[hybrid DFT (HSE06)] 4H-carborundum (space group P6₃mc, hexagonal), (10-10)-oriented surface, film thickness: 5.3 Å, termination: H: electron affinity = 1.5 eV
[hybrid DFT (HSE06)] MoSTe, 2D slab (remark: doubtful): electron affinity = 3.3 eV
[rev-vdW-DF2] lead monosulfide (PbS), (110)-cut slab, ≈8-Å-thick layer: electron affinity = 3.6 eV
[DFT (PBE)] ZrSiO4 (space group F-43m), (110) surface, 8.8 Å film: electron affinity = 5.0 eV
[DFT (LDA)] wurtzite boron monophosphide, (10-10)-oriented surface, slab thickness = 11.1 Å: electron affinity = 4.7 eV
[rev-vdW-DF2] rhombohedral W₄SeS₇ (space group R3m, rhombohedral), 2D slab, 1 monolayer (remark: doubtful): electron affinity = 3.8 eV
[DFT (PBEsol)] LaOF (space group F-43m), (110) surface, 10.2 Å film: electron affinity = 1.1 eV
[DFT (LDA)] trigonal Si₃Ge₂Sn (space group P3m1, trigonal), (11-20)-oriented surface, film thickness: 8.1 Å, termination: H: electron affinity = 3.3 eV
[DFT (PBEsol)] rhombohedral MgCd₃Te₄ (space group R3m, rhombohedral), (11-20)-oriented surface, slab thickness = 11.5 Å: electron affinity = 3.8 eV
[DFT (r2SCAN)] molybdenum(IV) selenide (MoSe₂), 2D slab: electron affinity = 4.0 eV
[HSE06@PBE] monoclinic InGaPAs (space group Pm, monoclinic), (010)-oriented surface, slab thickness = 14.2 Å: electron affinity = 3.8 eV
[DFT (PBEsol)] orthorhombic stannous sulfide (SnS) (space group Pnma, orthorhombic), (010)-oriented surface, slab thickness = 4.0 Å: electron affinity = 4.0 eV [lab value: SnS (Pnma): electron affinity 3.65 eV (single crystal, 300 K, XPS and IPES)]
[PBE+D3(BJ)] GaTe (space group R3m), sheet, 3 layers (remark: doubtful): electron affinity = 4.1 eV
[HSE06@PBE] BeZnO2 (space group I-42d), (110) surface, 7.5 Å film: electron affinity = 3.2 eV
[DFT (r2SCAN)] tetragonal tin(IV) oxide (SnO₂) (space group P4₂/nmc, tetragonal), (100)-oriented surface, slab thickness = 7.2 Å: electron affinity = 6.3 eV [lab value: SnO2 (P42/mnm): electron affinity 4.8 eV]
[DFT (PBE)] wurtzite CuCl (space group P63mc), (11-20) surface, 5.7 Å film: electron affinity = 3.4 eV
[DFT (PBE)] rock-salt barium monotelluride (space group Fm-3m, cubic), (110)-oriented surface, slab thickness = 10.0 Å: electron affinity = 2.5 eV [lab value: BaTe (cubic, Fm-3m): electron affinity 1.43 eV (298 K)]
[r²SCAN+D3(BJ)] trigonal zinc silicon nitride (ZnSiN₂) (space group P3m1, trigonal), (11-20)-oriented surface, slab thickness = 4.6 Å: electron affinity = 4.2 eV
[DFT (PBE)] ilmenite zinc tin trioxide, (0001)-oriented surface, slab thickness = 19.1 Å: electron affinity = 5.3 eV
[DFT (r2SCAN)] tetragonal SiS2 (space group I-42d), (110) surface, 13.3 Å film: electron affinity = 4.2 eV
[DFT (LDA)] In2SSe2 (space group Cm), sheet, 2 layers (remark: doubtful): electron affinity = 5.8 eV
[HSE06@PBE] thallium monofluoride-I (space group P4/nmm, tetragonal), 2D slab, 2-layer stack: electron affinity = 2.3 eV
[hybrid DFT (HSE06)] GeSn2N4 (space group P21/m), (010) surface, 8.3 Å film: electron affinity = 5.3 eV
[PBE+D3] trigonal MgZnTe₂ (space group P3m1, trigonal), (11-20)-oriented surface, slab thickness = 4.4 Å: electron affinity = 2.7 eV
[DFT (PBEsol)] SnGeSb2Te5 (space group Cm), (010) surface, 12.2 Å film: electron affinity = 4.0 eV
[vdW-DF-C09] monoclinic BiSbTe₃ (space group C2/m, monoclinic), 2D slab, 1 monolayer: electron affinity = 4.3 eV
[DFT (LDA)] trigonal LiBSe₂ (space group P3m1, trigonal), (11-20)-oriented surface, slab thickness = 8.8 Å: electron affinity = 3.4 eV
[RPBE] rhombohedral MgAu₂TiGe₂ (space group R3m, rhombohedral), (11-20)-oriented surface, slab thickness = 4.3 Å: electron affinity = 4.1 eV
[r²SCAN+D4] monoclinic Bi₃SbSeTe₅ (space group Pm, monoclinic), 2D slab, 1 monolayer (remark: doubtful): electron affinity = 4.3 eV
[DFT (LDA)] tetragonal lithium calcium orthosilicate (Li₂CaSiO₄) (space group I-42m, tetragonal), (100)-oriented surface, slab thickness = 10.1 Å (remark: doubtful: the cell may not be fully relaxed): electron affinity = 3.2 eV
[LAK] orthorhombic SnSiO₄ (space group Cmmm, orthorhombic), (010)-oriented surface, slab thickness = 12.9 Å: electron affinity = 5.4 eV
[r²SCAN+D3(BJ)] CdCl2 (space group R-3m), sheet, 3 layers: electron affinity = 4.1 eV